(101) surface of α-cristobalite SiO2 bearing 2.4 trimethylsiloxy and 2.4 OH groups per square nanometer, C atom (in a molecule with no bond to the surface; bonded to 2 H and 2 C) of intact adsorbed Si(nPr)(OMe)3, coverage 0.61 × 10¹⁴ cm⁻²
functional: r2SCAN ΔSCF on r2SCAN+rVV10 geometries
remark: not checked against measurements; one of several forms of this termination
core-level C 1s binding-energy shift (relative to C bonded to 2 H and 2 C in gaseous Si(nPr)(OMe)3): -0.35 eV
initial-state part of the C 1s shift (relative to C bonded to 2 H and 2 C in gaseous Si(nPr)(OMe)3): 0.32 eV
final-state (screening) part of the C 1s shift (relative to C bonded to 2 H and 2 C in gaseous Si(nPr)(OMe)3): -0.67 eV

clean α-Al2O3(1-102), C atom (bonded to 3 H and C; one of 2 alike) of intact adsorbed acetylacetone (enol), coverage 0.82 × 10¹⁴ cm⁻²
functional: HSE06 ΔSCF on r2SCAN+rVV10 geometries
remark: not checked against measurements; at best metastable, as a reacted form is lower
core-level C 1s binding-energy shift relative to C bonded to 3 H and C in gaseous Hacac, a mean over 2 such atoms: 0.32 eV

(0001)-oriented β-Si3N4 with surface concentrations of 6.0 × 10¹⁴ NH2/cm² and 6.0 × 10¹⁴ NH/cm², C atom (in a molecule with no bond to the surface; bonded to N and 2 C; C-N 1.35 Å, C-C 1.39 to 1.41 Å) of intact adsorbed benzotriazole, coverage 0.67 × 10¹⁴ cm⁻²
functional: PBEsol ΔSCF on r2SCAN+rVV10 geometries
remark: not checked against measurements
core-level C 1s binding-energy shift (relative to C bonded to N and 2 C in gaseous benzotriazole, 1.36, 1.39 and 1.41 Å from its heavy neighbours): -1.80 eV

bare, unpassivated NiSi(010) (space group No. 62, Pnma setting, b shortest), C atom (bonded to 3 F and C; one of 2 alike) of intact adsorbed hexafluoroacetylacetone (enol), coverage 0.89 × 10¹⁴ cm⁻²
functional: RPBE ΔSCF on r2SCAN+rVV10 geometries
remark: not checked against measurements; the thin slab distorts; the surface is metastable, as it has a lower form
core-level C 1s binding-energy shift (relative to C bonded to 3 F and C in gaseous Hhfac, a mean over 2 such atoms, after adding the adsorbate-free surface's work function): -2.38 eV

nitrided SiO2 on the (0001) and (000-1) faces of 4H-SiC, C atom (bonded to 4 Si at 1.89 to 1.90 Å; 3.2 Å from the defect's centre; 3.2 Å into the 4H-SiC from the interface at the C face (000-1) of 4H-SiC) at interstitial H (charge +1; 2.3 Å into the 4H-SiC from the interface at the C face (000-1) of 4H-SiC) in a stack
functional: r2SCAN ΔSCF on HSE06 geometries
remark: atoms' shifts narrowly missed their lab check; one small model of the interface
C 1s core-level shift (CLS) referenced to the average binding energy inside the 4H-SiC with the defect absent: 0.45 eV

bare monoclinic ZrO2(-111), C atom (bonded to 2 O and C, and to O of the surface) of intact adsorbed EtCOOH, coverage 0.75 per nm²
functional: r2SCAN ΔSCF on r2SCAN+rVV10 geometries
remark: not checked against measurements; at best metastable, as a reacted form is lower; a bond of the surface opens
ΔEB(C 1s) vs. CH3CH2COOH(g) (C atom bonded to 2 O atoms and to C): -0.90 eV
initial-state part of the C 1s shift (relative to C bonded to 2 O and C in gaseous EtCOOH): 1.18 eV
final-state (screening) part of the C 1s shift (relative to C bonded to 2 O and C in gaseous EtCOOH): -2.08 eV

hydroxyl-covered β-Ga2O3(010) slab with 5.8 terminal and 5.8 bridging OH per nm² of surface, C atom (in C2H3O2; bonded to 3 H and C) of the adsorbed product of the step OH* + AcOH → OAc* + H2O, coverage 0.73 × 10¹⁴ cm⁻²
functional: HSE06 ΔSCF on r2SCAN+rVV10 geometries
remark: not checked against measurements; the product may have lower forms
BE(C 1s) − BE(C 1s, C bonded to 3 H and C in AcOH gas): -0.84 eV

clean MgO(100), C atom (bonded to H, O and 2 C) of intact adsorbed iPrOH, coverage 0.71 × 10¹⁴ cm⁻²
functional: HSE06 ΔSCF on r2SCAN+rVV10 geometries
remark: not checked against measurements
C 1s BE shift referenced to C bonded to H, O and 2 C in gas-phase iPrOH: -0.94 eV

hydroxylated (-111) surface of monoclinic HfO2 with 2.3 terminal and 2.3 bridging OH groups per nm², C atom (bonded to H, O and 2 C; one of 4 alike) of intact adsorbed Ti(OiPr)4, coverage 0.57 × 10¹⁴ cm⁻²
functional: PBEsol ΔSCF on r2SCAN+rVV10 geometries
remark: not checked against measurements
core-level C 1s binding-energy shift (relative to C bonded to H, O and 2 C in gaseous Ti(OiPr)4): -0.56 eV

bare Ru(0001), C atom (bonded to 3 H and O) of intact adsorbed Hf(MeCp)2Me(OMe), coverage 0.63 per nm²
functional: PBEsol ΔSCF on r2SCAN+rVV10 geometries
remark: not checked against measurements; partly dissociated, with a bond stretched by over 18%; at best metastable, as a reacted form is lower
core-level C 1s binding-energy shift (relative to C bonded to 3 H and O in gaseous Hf(MeCp)2Me(OMe), after adding the adsorbate-free surface's work function): -0.67 eV

bare AlN(10-10), C atom (in C4F3; bonded to F and C, and to Al of the surface) of reacted hexafluorobutadiene (split into 3 × F (on Al) and C4F3 (on Al and N)), coverage 1.08 per nm²
functional: PBEsol ΔSCF on r2SCAN+rVV10 geometries
remark: not checked against measurements; other products may be lower
BE(C 1s) − BE(C 1s, C bonded to 2 F and C in C4F6 gas): -5.56 eV

Si(100)-(2×1), with one NH2 and one H on each dimer, and every NH2 on the same side of the row, C atom (bonded to 3 H and C; one of 3 alike) of intact adsorbed AlEt3, coverage 0.85 per nm²
functional: PBEsol ΔSCF on r2SCAN+rVV10 geometries
remark: not checked against measurements
carbon 1s core-electron binding energy shift (ΔCEBE) relative to the C site bonded to 3 H and one C in gaseous Al(C2H5)3: -1.84 eV

bare Cu(111), C atom (in C4H12N2Ti; bonded to 3 H and N; C-N 1.45 Å) of the adsorbed product of the step Ti(NMe2)3* → Ti(NMe2)2* + NMe2* (earlier: Ti(NMe2)4 dissociates at its bond to NMe2), coverage 1.14 per nm²
functional: PBEsol ΔSCF on r2SCAN+rVV10 geometries
remark: not checked against measurements; the product may have lower forms
core-level C 1s binding-energy shift (relative to C bonded to 3 H and N in gaseous Ti(NMe2)4, a mean over 8 such atoms, after adding the adsorbate-free surface's work function): 0.01 eV

clean GaN(10-10), C atom (bonded to 2 H and C, and to N of the surface) of intact adsorbed C2H4, coverage 1.01 × 10¹⁴ cm⁻²
functional: HSE06 ΔSCF on r2SCAN+rVV10 geometries
remark: not checked against measurements
BE(C 1s) − BE(C 1s, C bonded to 2 H and C in C2H4 gas): -0.61 eV

Ge(100)-(2×1), with one H on each dimer atom, C atom (in C6H18N3Zr; bonded to 3 H and N; one of 6 alike) of the adsorbed product of the step Ge-H* + Zr(NMe2)4 → Ge-Zr(NMe2)3* + HNMe2, coverage 0.78 per nm²
functional: PBEsol ΔSCF on r2SCAN+rVV10 geometries
remark: not checked against measurements; the product may have lower forms
C 1s core-level binding-energy shift relative to C bonded to 3 H and N in gaseous Zr(NMe2)4, averaged over 8 such atoms: 0.02 eV

m-phase HfO2(001) contacted on both sides by Ti3AlC(001), C atom (bonded to 5 Ti at 2.00 to 2.17 Å; 2.1 Å from the defect's centre; 2.0 Å into the electrode from the electrode's outer plane) at a Ti vacancy (4.1 Å into the electrode from the electrode's outer plane) in a stack
functional: r2SCAN ΔSCF
remark: atoms' shifts narrowly missed their lab check; one small model of the interface; the stack's own moments are left out
EB(C 1s, with defect) − EB(C 1s, same atom without defect): -0.40 eV

TiN(111) slab capped by a complete O plane in place of the next N plane, with one O–H bond per three capping O atoms, C atom (bonded to 3 F and C; one of 2 alike) of intact adsorbed hexafluoroacetylacetone (enol), coverage 1.08 × 10¹⁴ cm⁻²
functional: r2SCAN ΔSCF on r2SCAN+rVV10 geometries
remark: not checked against measurements; an idealized termination; a bond of the surface opens
core-level C 1s binding-energy shift (relative to C bonded to 3 F and C in gaseous Hhfac, a mean over 2 such atoms, after adding the adsorbate-free surface's work function): -3.51 eV
initial-state part of the C 1s shift (relative to C bonded to 3 F and C in gaseous Hhfac, a mean over 2 such atoms, after adding the adsorbate-free surface's work function): -1.85 eV
final-state (screening) part of the C 1s shift (relative to C bonded to 3 F and C in gaseous Hhfac, a mean over 2 such atoms, after adding the adsorbate-free surface's work function): -1.66 eV

pristine rhodium (111) substrate, C atom (in CH3; bonded to 3 H, and to 2 Rh of the surface) of the adsorbed product of the step AlMe3 → AlMe2* + Me*, coverage 1.01 × 10¹⁴ cm⁻²
functional: r2SCAN ΔSCF on r2SCAN+rVV10 geometries
remark: not checked against measurements; the product may have lower forms
C 1s CLS (reference: C bonded to 3 H and Al in TMAl gas, WF of the adsorbate-free surface added): -0.47 eV
initial-state part of the C 1s shift (relative to C bonded to 3 H and Al in gaseous AlMe3, after adding the adsorbate-free surface's work function): 2.85 eV
final-state (screening) part of the C 1s shift (relative to C bonded to 3 H and Al in gaseous AlMe3, after adding the adsorbate-free surface's work function): -3.32 eV

pristine tungsten (110) substrate, C atom (bonded to H, 2 C and Co; one of 5 alike) of intact adsorbed CoCp(CO)2, coverage 0.88 × 10¹⁴ cm⁻²
functional: r2SCAN ΔSCF on r2SCAN+rVV10 geometries
remark: not checked against measurements; at best metastable, as a reacted form is lower
core-level C 1s binding-energy shift (relative to C bonded to H, 2 C and Co in gaseous CoCp(CO)2, after adding the adsorbate-free surface's work function): -1.45 eV
initial-state part of the C 1s shift (relative to C bonded to H, 2 C and Co in gaseous CoCp(CO)2, after adding the adsorbate-free surface's work function): 0.98 eV
final-state (screening) part of the C 1s shift (relative to C bonded to H, 2 C and Co in gaseous CoCp(CO)2, after adding the adsorbate-free surface's work function): -2.43 eV

Si0.5Ge0.5(100)-(2×1):Cl with one Cl per dimer atom, C atom (in C2H6Al; bonded to 3 H and Al; one of 2 alike) of reacted AlMe3 (split into C2H6AlCl (with Cl from the slab, on Cl) and CH3 (on Si)), coverage 0.82 × 10¹⁴ cm⁻²
functional: PBEsol ΔSCF on r2SCAN+rVV10 geometries
remark: not checked against measurements; one random arrangement of the alloy; other products may be lower
C 1s binding energy shift relative to C bonded to 3 H and Al in gas-phase trimethylaluminum: -1.01 eV

4H-SiC in P63mc, Al on Si's site next to P on Si's site, 4H polytype, charge 0, on the Si site with 4 C at 1.88 to 1.89 Å, atom: C with 1 P at 1.77 Å, 2 Si at 1.88 to 1.89 Å and 1 Al at 2.01 Å, 1.8 Å from the defect
functional: PBEsol ΔSCF on r2SCAN geometries
remark: such values missed their lab check
C 1s XPS chemical shift vs. the equivalent site in the defect-free crystal: 0.14 eV
C 1s binding energy minus its site-averaged value in the defect-free lattice: 0.11 eV

surface-hydroxylated anatase TiO2(001) (4.7 OH_t/nm²), C atom (in C9H21O6Ti; bonded to 3 H and C; one of 6 alike) of the adsorbed product of the step O-Ti(OiPr)3* + O3 → O-Ti(OiPr)2(OCMe2-OOOH)* (earlier: Ti(OiPr)4 binds at O-H and loses OiPr as iPrOH), coverage 0.78 × 10¹⁴ cm⁻²
functional: r2SCAN ΔSCF on r2SCAN+rVV10 geometries
remark: not checked against measurements; the real surface's full reconstruction is left out; the product may have lower forms
core-level C 1s binding-energy shift (relative to C bonded to 3 H and C in gaseous Ti(OiPr)4): -0.21 eV
initial-state part of the C 1s shift (relative to C bonded to 3 H and C in gaseous Ti(OiPr)4): 0.58 eV

pristine platinum (111) substrate, C atom (in C12H9Co2O6; bonded to O and Co; one of 2 alike) of reacted dicobalt hexacarbonyl tert-butylacetylene (split into C12H9Co2O6 (on Pt) and H (on Pt)), coverage 0.94 × 10¹⁴ cm⁻²
functional: RPBE ΔSCF on r2SCAN+rVV10 geometries
remark: not checked against measurements; other products may be lower
core-level C 1s binding-energy shift (relative to C bonded to O and Co in gaseous CCTBA, a mean over 6 such atoms, after adding the adsorbate-free surface's work function): -1.55 eV